Calculated properties

AuCrO4 (P-1), temperature: 300 / Boltzmann equation in PET-OMat, on a structure that the potential relaxed and DFT didn't / mean ratio of phonon linewidth to phonon frequency at 300 K from the Boltzmann equation with MLIP force constants: 2.60 % / ratio of coherences' conductivity κC to total lattice thermal conductivity at 300 K (Boltzmann equation, machine-learned force field): 3.39 % / proportion of heat-carrying phonon scattering due to 4-phonon interactions at 300 K (Peierls-Boltzmann equation, machine-learning force field): 7.6 % / MLIP-BTE mean free path Λ50 at 50% thermal conductivity accumulation at 300 K: 53.0 nm
Nb3N2 (R-3c) / r²SCAN / κ-weighted median phonon MFP (r2SCAN, BTE, 300 K): 110.1 nm / four-phonon contribution to the total scattering rate of heat-carrying phonons at 300 K (BTE, r2SCAN): 11.1 %